First-principles data

| formula | system | theory | remark | binding energy versus interstitial F 5.8 Å into amorphous In$_{2}$O$_{3}$, positive if bound, p-type limit with E$_{F}$ at the a-In$_{2}$O$_{3}$ VBM [eV] | F dissociation energy to interstitial F 5.8 Å into a-In$_{2}$O$_{3}$, E$_{F}$ at mid-gap of a-In$_{2}$O$_{3}$ [eV] | E$_{b}$(F) referenced to F interstitial 5.8 Å inside a-In$_{2}$O$_{3}$, bound > 0, E$_{F}$ = E$_{C}$ of a-In$_{2}$O$_{3}$ [eV] |
|---|---|---|---|---|---|---|
| Al_In + F near the interface of amorphous HfO$_{2}$ on amorphous In$_{2}$O$_{3}$ | 6.7 Å into the a-In$_{2}$O$_{3}$ from interface 1 | HSE06 hybrid DFT | one site in one model; includes a wider rearrangement of the stack; not checked against measurements | 4.55 | 1.50 | -0.16 |